First-principles data

crystal	symmetry	system	functional	remark	principal ¹¹⁵In hyperfine coupling constant of smallest magnitude [MHz]	intermediate-magnitude principal value of the ¹¹⁵In hyperfine tensor [MHz]	A(¹¹⁵In) principal value (largest in magnitude) [MHz]
bixbyite In2O3	Ia-3	N on O's site next to Zn on In's site, charge +3, spin 1/2, on the In site with 6 O at a mean 2.19 Å, about C1 symmetry, nucleus: In with 6 O at 2.10 to 2.24 Å, 3.03 Å from the atom with the most spin	HSE	the isotropic part lacks core polarization	97.0	97.5	117
InGaZnO4	P2/m	vacancy of O, Ga and Zn ordered in rows, charge +1, spin 1/2, on the O site with 3 In and 1 Zn at a mean 2.12 Å, about Cs symmetry, nucleus: In with 5 O at 2.12 to 2.20 Å, with the most spin	HSE	this charge is never the stable one; the isotropic part lacks core polarization	1013	1014	1106
rutile SnO2	P4_2/mnm	F_O-In_Sn, charge +1, spin 1/2, about Cs symmetry, nucleus: In with 5 O at 2.06 to 2.29 Å and 1 F at 2.32 Å, part of the defect, 2.29 Å from the atom with the most spin	HSE	the isotropic part lacks core polarization	-48.7	-50.8	-55.5
zinc-blende InP	-	In_P, charge +1, spin 3/2, about Td symmetry, nucleus: In with 4 P at 2.55 to 2.57 Å, 6.49 Å from the atom with the most spin, mean of 12 alike	HSE	the isotropic part lacks core polarization	14.8	15.2	22.2